DFT results

Task: estimate the rev-vdW-DF2//r²SCAN+rVV10 result for the reaction SiMe2(nBu)(NMe2) → SiMe2(nBu)* + NMe2* (SiMe2(nBu)(NMe2) = butyl(dimethylamino)dimethylsilane) on Ru(0001) (clean surface) (surface cell area 1.01 nm²) (remark: r2SCAN+rVV10 missed its lab check on barriers; a lower path may exist; crowded by its periodic images).
Answer: activation barrier (from the adsorbed state) 1.05 eV and transition-state energy (relative to the separated reactants) -0.36 eV

Task: estimate the r²SCAN+rVV10 result for the reaction N-H* + SiMe3(NHSiMe3) → N-SiMe2(NHSiMe3)* + CH4 (first ligand exchange) on β-Si3N4(0001) terminated with 6.0 NH2 and 6.0 NH groups per nm² (cell area 1.50 nm²) (remark: this method missed its lab check on barriers).
Answer: activation barrier (from the adsorbed state) 2.35 eV, transition-state energy (relative to the separated reactants) 1.73 eV, reverse barrier (from the adsorbed products) 3.21 eV and overall barrier (largest rise from any state to a later one, desorption included) 2.35 eV

Task: estimate the PBE0-D3(BJ) result for the gas-phase reaction Al(N(CH3)2)2(EtCp) → Al(cyclo[C(CHCH3)CHCHCHCH])(N(CH3)2) + HN(CH3)2.
Answer: magnitude of the transition state's imaginary frequency 434 cm-1, C-H distance in the transition state (breaking bond) 1.656 Å, Al-N distance in the transition state (breaking bond) 1.961 Å and N-H distance in the transition state (forming bond) 1.151 Å

Task: estimate the HSE06 + Boltzmann transport with a constant relaxation time result for zirconium palladium hydride (Zr2PdH2) in I4/mmm (geometry optimized at the r²SCAN level) (remark: the same calculation in r2SCAN missed its lab check on Hall coefficients for a constant mean free path).
Answer: ordinary weak-field Hall coefficient at 295 K (negative if electron-like) (field along a) -0.808 ×10⁻¹⁰ m³/C, ordinary weak-field Hall coefficient at 295 K (negative if electron-like) (field along c) 0.556 ×10⁻¹⁰ m³/C and ordinary weak-field Hall coefficient at 295 K (negative if electron-like) (averaged over directions) -0.353 ×10⁻¹⁰ m³/C